Calculated properties

In6TeS3Se2 (Cm), 2D sheet, 2-layer stack / PET-OMAD-S+D3(BJ) (machine-learned potential) / cleavage energy 0.5 J/m²
Sn3TiS2Se6 (Cm), 2D sheet, 2-layer stack / HSE06+D3 / cleavage energy 0.2 J/m²
ordered SnS1.2Se0.8 (C2/m), 2D sheet, 2-layer stack / PET-OMat-S+D3(BJ) (machine-learned potential) / cleavage energy 0.3 J/m²
ZrSe5 (Cmcm), 2D sheet, 2-layer stack / r2SCAN+D3(BJ) / cleavage energy 0.3 J/m²
AgSeO3 (P-1), 2D sheet, thickness 1 layer / r2SCAN+D3(BJ) / cleavage energy 0.3 J/m²
VSe2 (Cmce), 2D sheet, 2-layer stack / rVV10 / cleavage energy 0.5 J/m²
OsKOBr4 (C2/m), 2D sheet, thickness 1 layer / r2SCAN+D3(BJ) / cleavage energy 0.3 J/m²
BiSbS3 (C2/m), 2D sheet, thickness 1 layer / vdW-DF2 / cleavage energy 0.2 J/m²
Te2Se (R3m), 2D sheet, thickness 1 layer / MACE-MPA-0+D3(BJ) (machine-learned potential) / cleavage energy 0.5 J/m²
InTe (R-3m), 2D sheet, 2-layer stack / HSE06+D3 / cleavage energy 0.2 J/m²
Sb2SSeTe (C2/m), 2D sheet, thickness 1 layer / MACE-MPA-0+D3(BJ) (machine-learned potential) / cleavage energy 0.4 J/m²
BiIn3Sb2Te9 (Cm), sheet, 2 layers / rVV10 / cleavage energy 0.4 J/m²